Calculated properties

- orthorhombic Hg2ZnRb3Cs3Te3 (#44): HSE06 hybrid DFT (remark: doubtful: it includes the strain energy of another functional's geometry) energy of mixing from CsRbHgTe and CsRbZnTe in the F-43m structure 0.007 meV/atom
- Cs3Rb3Zn2HgTe3 (Imm2): r2SCAN+D3(BJ)-ATM (remark: doubtful: it includes the strain energy of another functional's geometry) energy of mixing from CsRbHgTe and CsRbZnTe in the F-43m structure 0.101 meV/atom